{"formula": "low-density a-InGaZnO4 (ρ = 5.53 g/cm³)", "case": "Ga atom (bonded to 4 O; 2.92 Å from the defect) at an O vacancy holding one H (charge +1; as H on metal; the missing O was bonded to 2 In and 1 Ga; nearest metals In at 2.0 Å, In at 2.2 Å, Ga at 2.9 Å, Ga at 3.1 Å and Zn at 3.2 Å)", "xc": "DFT-r2SCAN", "remark": "such values missed their lab check; a learned potential made the glass; the sign means little, as η is near 1", "⁷¹Ga quadrupolar coupling constant C_Q [MHz]": -12.9, "η_Q": 0.97}